Calculated properties

Formula, Symmetry, Case, Method, Remark, Result
bare Cu(110), -, "band of the Mo-O stretch of O bonded to Cu and Mo (one mode per cell) at the reacting site after the step MoO2Cl2 → MoO2Cl* + Cl*, 1.1 nm² cell", DFT-PBEsol, such values missed their lab check in r2SCAN+rVV10; the product may have lower forms, harmonic vibrational frequency 849 1/cm
Ge, -, "substitutional Al complexed with substitutional S, N↑ − N↓ equivalent to 0 μB at q = +1 and 1 μB at q = 0", DFT-r2SCAN, "depends on the cell's size; such barriers missed their lab check, and real ones can be far lower", "Marcus barrier for electron capture in charge state +1 0.22 eV; E_b,p (classical, CC diagram, q = 0 before capture) 0.30 eV; Marcus activation energy for hole capture by the defect in charge state 0 0.61 eV"
orthorhombic Hf₀.₅Zr₀.₅O₂ sandwiched between two TiN(111) electrodes with 5.6 extra O/nm², -, Zr atom (bonded to 6 O at 2.08 to 2.40 Å and 1 N at 2.10 Å; bonded to the added N; 2.7 Å into the orthorhombic Hf0.5Zr0.5O2 from the electrode's outer plane that the polarization points away from) at N on O's site (1.3 Å outside the electrode's outer plane that the polarization points away from) in a stack, DFT-r2SCAN, one small model of the interface; the oxide has a head-to-head domain wall, net atomic charge of Zr from Bader analysis of the ground state 2.58 e; number of extra electrons on the core-ionised atom in bands within approximately 1 eV of the Fermi level 0.91
monoclinic HfO₂, P2₁/c, "Rh incorporated on the Hf sublattice, charge 0, spin 1/2, about C1 symmetry, nucleus: O with 3 Hf at 2.08 to 2.13 Å, 2.67 Å from the atom with the most spin", r2SCAN on HSE06 geometries, in a test radical the isotropic part was over 25% off the all-electron value, ¹⁷O Fermi contact term -22.8 MHz; ¹⁷O anisotropic HFCC A_aniso (A∥ = A_iso + 2A_aniso) -12.2 MHz
Al-site Ga near the a-Al₂O₃/a-InGa₃Zn₂O₈ interface, -, "0.3 Å from interface 2 in a-Al₂O₃, coordinated by 4 O", DFT-HSE06, one site in one model, "net spin magnetic moment in charge state +1 1 Bohr magnetons; minimum bond length at the Ga atom (Ga–O bond), charge state +1 1.799 Å; IAO-based partial atomic charge on Ga at total charge +1 1.17 e; highest Hirshfeld atomic spin density, on O, q = +1 0.47 Bohr magnetons"
"clean Si(001)-2×1, strained by +3.0% in its plane", -, "neutral Te atom on Si's site, 2.51 nm² cell", r2SCAN+rVV10, -, "⟨d(Te–host)⟩, layer 3, under a dimer row 2.62 Å; mean Te–host bond length at a layer-9 site 2.68 Å"
OsSi, Pm-3m, "freestanding nanowire (growth direction [110], diameter 0.79 nm), Os₈Si₈ per period, 16 atoms in total", DFT-r2SCAN, "magnetic here, unlike the bulk, perhaps spuriously", average bond length change upon relaxation from the ideal cut -2.1 %; maximum internuclear distance across the wire 6.5 Å
(101) face of alpha-cristobalite SiO₂ carrying 4.9 hydroxyls per square nanometre as single silanols, -, "C atom (in CHMnO2; bonded to H and 2 O) of the adsorbed product of the step O-Mn(EtCp)* + HCOOH → O-Mn(O2CH)* + EtCpH (earlier: Mn(EtCp)2 binds at O-H and loses EtCp as EtCpH), coverage 0.61 × 10¹⁴ cm⁻²", PBEsol ΔSCF on r2SCAN+rVV10 geometries, "its lab check passed, but had no case like this; the product may have lower forms; less sure, as electrons probably drifted into a level that the hole pulls down", BE(C 1s) relative to E_vac of the surface prior to adsorption (single-line experimental calibration) 294.11 eV
amorphous Ga-Zn-O with Ga:Zn = 2:1, -, "Ga atom (bonded to 4 O at 1.81 to 1.87 Å) (the higher in coupling of 2 such), pristine structure from quench run 7", r2SCAN with semicore states, such values missed their lab check; a learned potential made the glass, ⁷¹Ga quadrupolar coupling constant C_Q 13.2 MHz
amorphous Ga-Zn-O with Ga:Zn = 5:1, -, "H atom (of a hydroxyl; nearest O at 1.008 and 1.67 Å; its O has Ga at 1.93 Å (which has 4 O), Zn at 2.18 Å (3 O), Ga at 2.23 Å (5 O)) at interstitial H (charge -1; as a hydroxyl; nearest metals Ga at 2.4 Å, Ga at 2.6 Å, Zn at 2.6 Å, Ga at 2.7 Å and Zn at 2.9 Å)", DFT-r2SCAN, "such values missed their lab check, which had only other elements; a learned potential made the glass; metals trap two of the electrons; includes a lasting rearrangement of the glass", ²H quadrupole coupling constant C_Q 0.177 MHz; asymmetry parameter η of the electric field gradient tensor 0.04
"C-substituted InAlP₂ (P-4m2, 12.5% of the Al sublattice, dopant concentration 1.4×10²¹ cm⁻³)", -, "ordered (non-random) alloy, ordered array of neutral dopants, undoped-host r2SCAN cell, site point group Cs, SOC off", LAK on r2SCAN geometries, "not checked against measurements; another form is close in energy, and other methods may prefer it; the valence band edge is ill-defined", calculated mean energy of the third-lowest minority-spin impurity band in the gap (above the valence band edge) 2.22 eV; calculated bottom of the third-lowest minority-spin impurity band in the gap (above the valence band edge) 1.96 eV; calculated top of the third-lowest minority-spin impurity band in the gap (above the valence band edge) 2.43 eV; filling of the third-lowest minority-spin impurity band in the gap 0.0 %; share on C of the third-lowest minority-spin impurity band in the gap 15 %; share on C's neighbors of the third-lowest minority-spin impurity band in the gap 27 %
the reaction Ti(N(CH3)2)4(g) + 2 SiHCl3(g) → TiSi2(s) + 4 HCN(g) + 4 CH4(g) + 6 HCl(g), -, -, r2SCAN+rVV10//rev-vdW-DF2, "this method missed its lab check, putting depositions too far uphill", electronic energy of reaction 10.70 eV; reaction free energy at 200 °C with each gas at 1 bar 2.36 eV; reaction free energy at 300 °C with each gas at 1 bar 0.84 eV; reaction free energy at 400 °C with each gas at 1 bar -0.68 eV
amorphous In-Ga oxide (In:Ga = 1:5), -, "Ga atom (bonded to 5 O; to 4 O without the defect; 2.62 Å from the defect) at interstitial H (charge -1; as a hydroxyl; nearest metals Ga at 2.6 Å, Ga at 2.6 Å, Ga at 2.7 Å, Ga at 2.8 Å and Ga at 3.0 Å)", LAK on r2SCAN geometries, "such values missed their lab check; a learned potential made the glass; metals trap two of the electrons, and in HSE06 such forms are almost never as stable as charge +1; includes a lasting rearrangement of the glass", ⁷¹Ga quadrupolar coupling constant C_Q 15.7 MHz
TaSi₂, P6₂22, "Cr in solid solution, chemical potentials bounded by the elemental phases or spontaneous vacancy formation, competing compounds not considered", DFT-r2SCAN, not checked against measurements; this route is in doubt, "equilibrium E_a for interstitial diffusion from the ground-state site, Ta-rich 4.25 eV; equilibrium E_a for interstitial diffusion from the ground-state site, Si-rich 5.16 eV"
Al2O3 on As-terminated GaAs(001), -, As atom (bonded to 2 Ga at 2.48 to 2.54 Å and 1 As at 2.48 Å; 0.0 Å from the defect's centre; 1.2 Å into the GaAs from the interface) at an As dangling bond (backed by two Ga and one As) (charge -1; 1.2 Å into the GaAs from the interface) in a stack, r2SCAN ΔSCF on HSE06 geometries, atoms' shifts narrowly missed their lab check; one small model of the interface, As 3d XPS peak shift towards higher binding energy from the mean peak position inside defect-free GaAs -0.07 eV
"Ag(111) surface carrying 10.4 adsorbed fluorine atoms per nm², with no termination before adsorption", -, 0.86 nm² slab cell, RPBE//r2SCAN+rVV10, "a rebuilt layer, which a real surface needn't reach; r2SCAN+rVV10 missed its lab check on level shifts", electronic work function 5.98 eV; Δφ vs. the unmodified surface 1.72 eV
surface-bound AlFI₂ on aluminum-terminated Ni₂Al₃(10-11), -, -, r2SCAN+rVV10//rev-vdW-DF2, the same calculation in rev-vdW-DF2 missed its lab check, "adsorption energy, with more negative values meaning stronger binding -2.89 eV; energy of formation from Al(s), HF(g), HI(g) and H₂(g) -6.04 eV"
bare ruthenium (0001) substrate, -, "band of the antisymmetric Ru-N stretch of NH bonded to three Ru (2 modes per cell) at the reacting site after the step NH2* → NH* + H* (earlier: NH2 is adsorbed alone), 1.0 nm² per periodic cell", rev-vdW-DF2, the product may have lower forms, avg. bond length (stretching bonds) 2.011 Å
single Al atom adsorbed on W(100), -, -, transition-state theory on PBEsol with r2SCAN+rVV10's prefactor, the same calculation in r2SCAN+rVV10 missed its lab check on barriers, single-path hopping rate in the most favorable direction at 25 °C 2.3e-11 s⁻¹; single-path hopping rate in the most favorable direction at 100 °C 1.2e-06 s⁻¹; single-path hopping rate in the most favorable direction at 250 °C 0.31 s⁻¹; single-path hopping rate in the most favorable direction at 400 °C 310 s⁻¹
bixbyite In₂O₃, -, "N incorporated on the O sublattice complexed with Zn incorporated on the In sublattice, charge +2, spin 1, on the In site with 6 O at a mean 2.19 Å, about C1 symmetry, nucleus: In with 5 O at 2.09 to 2.18 Å, 2.68 Å from the atom with the most spin", DFT-HSE06, -, ¹¹⁵In nuclear quadrupole coupling constant 302 MHz; η_Q 0.15; net unpaired spin inside the atomic Voronoi polyhedron 0.015 electrons; PAW-sphere s spin population of the atom -0.001 electrons; spin-up minus spin-down p occupation in the atom's PAW sphere 0.004 electrons; d-orbital spin population in the atom's PAW sphere 0.006 electrons
Ir_ad on fcc Ir(210), -, ideal truncation of the bulk crystal, DFT-PBEsol, not checked against measurements; this ideal face wouldn't be stable in equilibrium, E_form vs. bulk -0.20 eV
HfZrO₄, Pc, "Ta incorporated on the Hf sublattice complexed with a H interstitial defect, polar orthorhombic phase, Hf and Zr in alternate (001) planes, charge 0, atom: Ta with 1 H at 1.78 Å and 7 O at 1.99 to 2.23 Å, part of the defect", PBEsol ΔSCF on r2SCAN geometries, "such values missed their lab check, which had only other elements; the frozen core may make Ta's shifts 10 to 20% too large", Ta 4f core-level binding energy shift relative to substitutional Ta on the Hf site in charge state +1 -0.73 eV
gaseous GeMeCl2, -, name: dichloro(methyl)germanium, G0W0@ωB97X-D3(BJ)//ωB97X-D3(BJ), not checked against measurements, "electron binding energy of occupied level 1, numbered downward from the highest with degenerate levels taken together 9.0 eV; electron binding energy of occupied level 2, numbered downward from the highest with degenerate levels taken together 11.5 eV; electron binding energy of occupied level 3, numbered downward from the highest with degenerate levels taken together 11.7 eV; electron binding energy of occupied level 4, numbered downward from the highest with degenerate levels taken together 12.0 eV; electron binding energy of occupied level 5, numbered downward from the highest with degenerate levels taken together 12.3 eV; electron binding energy of occupied level 6, numbered downward from the highest with degenerate levels taken together 12.7 eV"
pristine MgO(100), -, "ordered monolayer of the carboxylic acid C5H10O2 (R-COOH → RCOO* + H*, R = butyl, H* on a surface anion), molecules packed at 3.25 per nm², 2 to a cell", optB88-vdW on rev-vdW-DF2 geometries, not checked against measurements, "ΔE_rxn per molecule (vs uncoated surface + gas, negative if favourable) -1.92 eV"
Si–N bond cleavage in water of the SiON model cluster Si(OSiH₃)(NH₂)₂–NHSiH₃ by F⁻ accompanied by NH₄⁺, -, "1 M pre-complexed etchant, +3 explicit H2O, associative route", PBE0-D3(BJ)/SMD//B3LYP-D4, "this method missed its lab check; the change with temperature is unreliable; probably overstates the barrier, as another protonated group would leave first; ωB97M-V's Si-N barriers are far below those from measured etch rates", decadic logarithm of the Eyring–Polanyi rate per bond in s⁻¹ at 80 °C with the pre-formed etchant complex at 1 mol dm⁻³ 4.5
cubic diamond (C), -, "native C interstitial, charge -2, Cs symmetry, further mode above the host's phonon bands: the 2nd highest of 2, largest on a C with 4 C as neighbours", DFT-r2SCAN, the structure may be metastable in r2SCAN, harmonic frequency 1405 1/cm
gaseous ScCl3(thf), -, name: trichloro(tetrahydrofuran)scandium, ωB97M-V//ωB97X-D3(BJ), -, scandium 3d content of the orbital containing the added electron in the relaxed negative ion 61 %; scandium 4s content of the orbital containing the added electron in the relaxed negative ion 14 %; excess-electron MO fraction outside the free atoms' occupied AO shells (optimized anion) 22 %; root-mean-square (RMS) radius of the orbital occupied by the extra electron in the geometry-optimized anion 1.6 Å
the gas-phase abstraction AlH(CH3)2 + F → AlH(CH2)(CH3) + HF, -, -, transition-state theory with Eckart tunneling on r2SCAN-D4//ωB97X-D3(BJ), "in ωB97M-V at 300 °C it's limited by collisions, so only an upper bound; overstated, as the saddle lies below the reactants; the pair may be trapped as a complex", log10 k_HPL at 100 °C (k in cm³/molecule/s) -9.2; log10 k_HPL at 200 °C (k in cm³/molecule/s) -9.2; log10 k_HPL at 300 °C (k in cm³/molecule/s) -9.1; log10 k_HPL at 400 °C (k in cm³/molecule/s) -9.1
GaN, -, "Ca incorporated on the Ga sublattice complexed with Mn incorporated on the Ga sublattice, charge -1, spin 2, about Cs symmetry, nucleus: Ga with 4 N at 1.94 to 1.95 Å, 3.12 Å from the atom with the most spin, mean of 2 alike", DFT-HSE06, "the sign means little, as η is near 1", ⁶⁹Ga quadrupole coupling constant 2.03 MHz; η_Q 0.91
a single Sb adatom at a close-packed step of Al(100), -, -, transition-state theory on r2SCAN+rVV10, this method missed its lab check on barriers, single-path hop rate of a step-attached adatom along the step foot at 25 °C 150000 s⁻¹; single-path hop rate of a step-attached adatom along the step foot at 100 °C 4.1e+06 s⁻¹; single-path hop rate of a step-attached adatom along the step foot at 250 °C 1.8e+08 s⁻¹; single-path hop rate of a step-attached adatom along the step foot at 400 °C 1.5e+09 s⁻¹
aqueous cleavage of the Si-O bond of Si(CH3)(OH)2-OSiH3 (a cluster model of a low-k organosilicate) by water (helped by F⁻), -, "3 additional explicit water molecules, 1 M etchant, associative mechanism", ωB97M-V/SMD//B3LYP-D4, this method missed its lab check, "ΔE_elec of the intermediate (adduct) vs. separated reactants 9.8 kJ mol⁻¹; ΔE(TS2, Si–O cleavage + H transfer) vs. separated reactants 14.9 kJ mol⁻¹"
ferroelectric LiTaO₃, -, "Se incorporated on the O sublattice, using elemental reference phases for the atomic chemical potentials", DFT-HSE06, not checked against measurements, E_form (E_F at midgap) 5.35 eV; q minimizing the formation energy E_f(q) at E_F = E_g/2 above the VBM 2 e; ΔE_f(q = +4) with the Fermi energy at the VBM -4.85 eV; ΔE_f(q = +2) with the Fermi energy at the VBM -0.08 eV; ΔE_f(q = 0) with the Fermi energy at the VBM 5.84 eV